Computed values

With r2SCAN, we obtain for a B–Be defect pair (B$_\text{Ga}$–Be$_\text{i}$) in wurtzite gallium nitride [P6$_{3}$mc, hexagonal] (charge 0, C1 but nearly Cs symmetry, local vibrational mode: the 10th highest of 13, in a phonon gap) (remark: its lab check passed, but had no case like this) a ¹¹B→¹⁰B isotope shift of the harmonic frequency for the defect's B atom of 3.0 cm^-1.